Relaxed structures from a DFT study of N on As's site next to a vacancy of Ga in GaAs (F-43m)

They can include metastable forms, forms that only their symmetry keeps from distorting, and reference structures, such as a clean host or a free molecule. Many lattices were held, and may come from another functional. Learned potentials proposed many of the starting structures, and made any amorphous part.

A supercell with the defect (31 As, 31 Ga and 1 N atoms, charge -1, net moment 2 μB), relaxed in r2SCAN:
63
Lattice="0 0 -11.3358 11.3362 0 0 0 -11.3362 0" pbc="T T T"
Ga 5.652 -11.327 -11.323
Ga 2.753 -8.562 -11.322
Ga 11.325 -5.654 -11.322
Ga 8.561 -2.753 -11.324
As 1.277 -9.993 -9.981
As 1.411 -4.149 -10.013
As 4.148 -1.411 -10.013
As 9.991 -1.279 -9.98
As 7.082 -9.9 -9.92
As 4.228 -7.096 -9.938
As 9.9 -7.083 -9.918
As 7.096 -4.227 -9.938
Ga 2.765 -11.291 -8.557
Ga 2.805 -5.621 -8.566
Ga 5.621 -2.804 -8.566
Ga 11.292 -2.765 -8.557
Ga 8.514 -11.33 -8.517
Ga 5.645 -8.495 -8.501
Ga 11.334 -8.514 -8.518
Ga 8.495 -5.645 -8.501
As 4.238 -9.939 -7.089
As 9.903 -9.901 -7.061
As 1.43 -7.084 -7.084
As 7.084 -7.084 -7.083
As 4.254 -4.253 -7.116
As 9.94 -4.237 -7.09
As 1.408 -1.407 -7.094
As 7.085 -1.429 -7.086
Ga 5.663 -5.664 -5.671
Ga 2.832 -2.834 -5.689
Ga 5.665 -11.331 -5.647
Ga 11.325 -11.326 -5.647
Ga 2.811 -8.561 -5.626
Ga 8.487 -8.486 -5.627
Ga 11.33 -5.666 -5.648
Ga 8.559 -2.81 -5.626
As 4.259 -7.119 -4.251
As 7.119 -4.259 -4.252
As 1.415 -10.008 -4.151
As 7.108 -9.95 -4.214
As 9.951 -7.108 -4.213
As 1.434 -4.24 -4.245
As 4.241 -1.434 -4.245
As 10.007 -1.415 -4.151
Ga 5.636 -8.56 -2.812
Ga 2.833 -5.684 -2.849
Ga 8.558 -5.637 -2.812
Ga 5.683 -2.835 -2.849
Ga 8.603 -11.26 -2.731
Ga 11.26 -8.604 -2.73
Ga 0.308 -2.646 -2.654
Ga 2.644 -0.309 -2.653
N 1.704 -1.705 -1.701
As 4.155 -10.016 -1.417
As 1.398 -7.097 -1.42
As 7.108 -7.108 -1.415
As 4.25 -4.25 -1.442
As 10.015 -4.156 -1.417
As 7.097 -1.397 -1.421
As 10.118 -10.119 -1.176
Ga 2.659 -2.66 -0.315
Ga 8.576 -8.577 -0.066
Ga 5.667 -5.667 -0.024

A supercell with the defect (31 As, 31 Ga and 1 N atoms, charge -1, net moment 2 μB), relaxed in HSE06:
63
Lattice="0 0 -11.3358 11.3362 0 0 0 -11.3362 0" pbc="T T T"
Ga 5.649 -11.328 -11.326
Ga 11.326 -5.651 -11.325
As 1.283 -9.968 -9.966
As 1.418 -4.148 -10.02
As 4.147 -1.416 -10.019
As 9.961 -1.29 -9.963
As 7.072 -9.892 -9.927
As 4.224 -7.096 -9.941
As 9.894 -7.072 -9.923
As 7.095 -4.225 -9.941
Ga 2.771 -11.307 -8.558
Ga 2.806 -5.623 -8.566
Ga 5.624 -2.804 -8.567
Ga 11.311 -2.774 -8.558
Ga 8.499 -11.302 -8.51
Ga 5.641 -8.493 -8.5
Ga 11.311 -8.497 -8.509
Ga 8.492 -5.641 -8.499
As 4.234 -9.94 -7.092
As 9.903 -9.898 -7.054
As 1.432 -7.087 -7.088
As 7.084 -7.084 -7.083
As 4.258 -4.255 -7.12
As 9.941 -4.233 -7.093
As 1.409 -1.407 -7.093
As 7.092 -1.428 -7.092
Ga 5.67 -11.332 -5.65
Ga 5.666 -5.667 -5.671
Ga 2.838 -2.839 -5.69
Ga 11.329 -11.329 -5.643
Ga 2.809 -8.566 -5.622
Ga 8.485 -8.485 -5.622
Ga 11.332 -5.669 -5.65
Ga 8.566 -2.807 -5.623
As 4.258 -7.12 -4.255
As 7.122 -4.259 -4.257
As 4.244 -1.434 -4.251
As 7.111 -9.952 -4.209
As 9.954 -7.111 -4.21
As 1.434 -4.242 -4.25
As 1.42 -10.017 -4.145
As 10.016 -1.418 -4.145
Ga 2.839 -5.682 -2.852
Ga 5.681 -2.842 -2.854
Ga 5.634 -8.562 -2.814
Ga 8.562 -5.636 -2.815
Ga 8.608 -11.27 -2.726
Ga 11.27 -8.611 -2.725
Ga 0.323 -2.644 -2.649
Ga 2.644 -0.324 -2.649
N 1.705 -1.705 -1.698
As 4.15 -10.021 -1.423
As 1.396 -7.089 -1.427
As 7.108 -7.108 -1.422
As 4.251 -4.251 -1.442
As 10.021 -4.151 -1.424
As 7.087 -1.397 -1.429
As 10.121 -10.121 -1.159
Ga 2.659 -2.658 -0.328
Ga 8.573 -8.573 -0.066
Ga 2.754 -8.556 0
Ga 5.669 -5.671 -0.025
Ga 8.551 -2.759 -0.006

A supercell with the defect (31 As, 31 Ga and 1 N atoms, charge -1, net moment 2 μB), relaxed in PBEsol:
63
Lattice="0 0 -11.3358 11.3362 0 0 0 -11.3362 0" pbc="T T T"
Ga 5.654 -11.325 -11.322
Ga 2.743 -8.567 -11.308
Ga 11.324 -5.655 -11.321
Ga 8.568 -2.742 -11.309
As 1.216 -10.024 -10.045
As 1.4 -4.134 -10.014
As 4.133 -1.4 -10.015
As 10.024 -1.215 -10.045
As 7.083 -9.905 -9.908
As 4.225 -7.096 -9.94
As 9.905 -7.084 -9.907
As 7.097 -4.224 -9.94
Ga 2.734 -11.261 -8.577
Ga 2.799 -5.614 -8.574
Ga 5.614 -2.797 -8.575
Ga 11.259 -2.736 -8.577
Ga 0.02 -8.527 -8.528
Ga 5.64 -8.494 -8.499
Ga 8.493 -5.642 -8.499
Ga 8.527 -0.017 -8.527
As 4.23 -9.942 -7.093
As 9.904 -9.902 -7.066
As 1.433 -7.085 -7.086
As 7.085 -7.086 -7.081
As 4.254 -4.253 -7.118
As 9.942 -4.231 -7.093
As 1.401 -1.402 -7.106
As 7.086 -1.432 -7.087
Ga 5.669 -11.33 -5.652
Ga 5.663 -5.663 -5.671
Ga 11.331 -5.669 -5.652
Ga 2.828 -2.829 -5.696
Ga 11.324 -11.325 -5.648
Ga 2.812 -8.558 -5.622
Ga 8.49 -8.489 -5.625
Ga 8.558 -2.812 -5.622
As 7.116 -9.955 -4.205
As 4.265 -7.12 -4.244
As 9.957 -7.115 -4.205
As 7.12 -4.265 -4.244
As 1.431 -4.239 -4.247
As 4.239 -1.43 -4.248
As 1.417 -10.011 -4.142
As 10.01 -1.417 -4.142
Ga 2.834 -5.68 -2.851
Ga 5.68 -2.834 -2.851
Ga 5.639 -8.563 -2.802
Ga 8.563 -5.639 -2.802
Ga 8.619 -11.252 -2.715
Ga 11.251 -8.62 -2.714
Ga 0.318 -2.646 -2.651
Ga 2.645 -0.319 -2.65
N 1.702 -1.703 -1.703
As 4.148 -10.018 -1.414
As 1.398 -7.1 -1.417
As 7.122 -7.123 -1.402
As 4.248 -4.248 -1.433
As 10.017 -4.148 -1.413
As 7.1 -1.398 -1.418
As 10.162 -10.163 -1.11
Ga 2.648 -2.65 -0.319
Ga 8.591 -8.592 -0.049
Ga 5.672 -5.671 -0.026

A supercell with the defect (31 As, 31 Ga and 1 N atoms, charge -1, net moment 2 μB), relaxed in RPBE:
63
Lattice="0 0 -11.3358 11.3362 0 0 0 -11.3362 0" pbc="T T T"
Ga 5.656 -11.325 -11.321
Ga 2.735 -8.578 -11.303
Ga 11.324 -5.658 -11.321
Ga 8.578 -2.735 -11.304
As 1.192 -10.066 -10.077
As 10.066 -1.19 -10.079
As 1.4 -4.134 -10.009
As 4.134 -1.401 -10.008
As 7.09 -9.904 -9.912
As 4.221 -7.101 -9.94
As 9.906 -7.091 -9.91
As 7.102 -4.22 -9.94
Ga 2.728 -11.258 -8.58
Ga 2.797 -5.613 -8.574
Ga 5.614 -2.796 -8.573
Ga 11.256 -2.729 -8.581
Ga 0.028 -8.544 -8.543
Ga 5.643 -8.494 -8.501
Ga 8.494 -5.645 -8.501
Ga 8.543 -0.025 -8.545
As 4.229 -9.942 -7.096
As 9.903 -9.903 -7.07
As 1.432 -7.092 -7.095
As 7.085 -7.085 -7.082
As 4.252 -4.251 -7.115
As 9.942 -4.229 -7.097
As 1.402 -1.403 -7.104
As 7.094 -1.43 -7.095
Ga 5.67 -11.333 -5.654
Ga 5.661 -5.662 -5.672
Ga 11.334 -5.67 -5.655
Ga 2.826 -2.827 -5.688
Ga 11.323 -11.324 -5.65
Ga 2.81 -8.555 -5.624
Ga 8.489 -8.489 -5.627
Ga 8.555 -2.81 -5.624
As 7.118 -9.957 -4.204
As 4.264 -7.117 -4.244
As 9.958 -7.117 -4.205
As 7.117 -4.263 -4.244
As 1.422 -4.233 -4.238
As 4.233 -1.421 -4.238
As 1.418 -10.005 -4.144
As 10.005 -1.418 -4.143
Ga 5.638 -8.563 -2.801
Ga 2.834 -5.675 -2.847
Ga 8.561 -5.64 -2.803
Ga 5.675 -2.834 -2.848
Ga 8.626 -11.247 -2.71
Ga 11.247 -8.626 -2.71
Ga 0.299 -2.637 -2.64
Ga 2.634 -0.301 -2.64
N 1.655 -1.657 -1.658
As 4.15 -10.014 -1.414
As 1.399 -7.103 -1.417
As 7.129 -7.129 -1.404
As 4.239 -4.239 -1.419
As 10.012 -4.153 -1.415
As 7.102 -1.399 -1.417
As 10.201 -10.2 -1.095
Ga 2.635 -2.636 -0.301
Ga 8.61 -8.61 -0.064
Ga 5.674 -5.673 -0.025
